crystal  system  theory  remark  result
Hf0.5Zr0.5O2/SiO2 on Si(001)  Hf atom (bonded to 5 O at 1.98 to 2.48 Å; 1.9 Å from the defect's centre; 0.8 Å into the amorphous SiO2 from the SiO2/Hf0.5Zr0.5O2 interface nearest the channel's lower face) at an O vacancy (charge 0; 0.1 Å into the amorphous SiO2 from the SiO2/Hf0.5Zr0.5O2 interface nearest the channel's lower face) in a stack  HSE06 ΔSCF  atoms' shifts narrowly missed their lab check; one small model of the interface; a final state kept from drawing electrons into an empty level; the frozen core made Hf's shifts 21% too large in test molecules; includes this model's interface dipole  Hf 4f binding energy shift relative to the average inside the defect-free amorphous Hf0.5Zr0.5O2 -0.65 eV
amorphous ternary oxide containing indium and gallium in a mole ratio of 1 to 1  O atom (bonded to 1 In and 2 Ga; 3.36 Å from the defect) at interstitial H (charge +1; as a hydroxyl; nearest metals Ga at 2.5 Å, In at 2.6 Å, In at 2.9 Å, Ga at 3.1 Å and Ga at 3.2 Å)  LAK on r2SCAN geometries  such values missed their lab check; a learned potential made the glass  ¹⁷O QCC (C_Q) 4.09 MHz